Computed values

La4NiPt5Mn2Si8 (space group Fmm2) by N12 (remark: doubtful: it includes the strain energy of another functional's geometry) -> energy of mixing from La2Ni3MnSi4 and La2Pt3MnSi4 in the P-4m2 structure -9.207 meV/atom